Calculated properties

At the binary-encounter-Bethe (BEB) theory on G0W0 levels//ωB97X-D3(BJ) level, gaseous BH2(NH3) (name: amminedihydridoboron) (remark: this method missed its lab check) shows a peak electron-impact TICS of 7.05 Å².
At the DFT-HSE06 level, a vanadium-for-Hf substitution in zircon-type HfSiO4 (charge state -1, S = 1, approximately Cs symmetry) shows a total hafnium spin population of 0.01 electrons, a total oxygen spin population of 0.09 electrons, a total silicon spin population of 0.01 electrons and a total vanadium spin population of 1.90 electrons.